{"formula": "monoclinic Be2SnGeP2As2", "sg": "C2", "xc": "WC", "remark": "doubtful: it includes the strain energy of another functional's geometry", "mixing enthalpy with respect to I212121 BeSnPAs and I212121 BeGePAs [meV/atom]": 10.09}